Simulation summary

BEEF-vdW predicts that TaRe2S5Se [P3m1] has a volume per atom of 20 Å³ per atom. LDA predicts that YRhC2 [Amm2] (+2% uniaxial strain along [010]) has a D(E) averaged from about 0.2 eV below to about 0.2 eV above E_F of 0.200 states/eV per atom and a Fermi-surface average of v_F of 3.559 10⁵ m/s. HSE06 predicts that Mg4SiSn [P4/mmm] has an E_f of -0.2 eV/atom. HSE06 predicts that Cd5Se3Te2 [R3m] (-1.5% uniaxial strain along [0001]) has a cell length a of 4.482 Å, a lattice parameter c of 53.88 Å, a mass density of 5.601 g/cm^3, a mean nearest-neighbor separation of 2.686 Å, a shortest Se–neighbor distance in the first coordination shell of 2.644 Å and a longest Se–neighbour distance in the first coordination sphere of 2.700 Å. LDA gives V5Ge [Cmmm] a calculated electronic band gap of 0.0 eV. PBEsol predicts that Ca2Zn4S5Se [P3m1] has an average ε_∞ of 5.592 and a mean long-wavelength refractive index of 2.365. PBEsol gives Pd2P4S11O [P2] (remark: doubtful) a static dielectric constant ε_0 of 10. TPSS gives Ni2SiO4 [Fd-3m] a net magnetization of 0.6 μB per atom.